First-principles data

1. ferroelectric lithium tantalate (R3c, No. 161), Fe incorporated on the Ta sublattice (FeTa): DD-RSH-CAM (remark: a further charge may be stable; this method missed its lab check) lowest value of q among the stable charge states -3 e
2. luzonite Ga3AlAs4, Sb incorporated on the Al sublattice (SbAl), atomically ordered alloy: DD-RSH-CAM (remark: a charge may not be stable) lowest value of q among the stable charge states -1 e
3. Al7 In1 N8 (Cm, No. 8), Pd incorporated on the In sublattice (PdIn), atomically ordered alloy: DD-RSH-CAM (remark: a charge may not be stable) lowest value of q among the stable charge states -3 e
4. Al1 Ga1 Sb2 (P-4m2, No. 115), Cu incorporated on the Al sublattice (CuAl), atomically ordered alloy: r²SCAN+rVV10 with HSE06 band edges (remark: this method missed its lab check) lowest value of q among the stable charge states -2 e
5. InAl3As4 (P-43m), interstitial Si, an ordered alloy: r²SCAN with HSE06 band edges (remark: a charge may not be stable; a lower state may be missing; a further charge may be stable) lowest value of q among the stable charge states -2 e
6. Bi1 Sb1 Te3 (P2/m, No. 10), interstitial Si atom (Si_i), atomically ordered alloy: DD-RSH-CAM (remark: a lower state may be missing; a further charge may be stable; this method missed its lab check) lowest value of q among the stable charge states 0.00 e
7. α-quartz SiO2 (P3221), Sc on Si's site: DD-RSH-CAM (remark: this method missed its lab check) lowest value of q among the stable charge states -1 e
8. ordered In0.75Al0.25As (No. 215), Bi atom occupying an Al lattice site, alloy with an ordered atomic arrangement: HSE06 lowest value of q among the stable charge states 0.00 e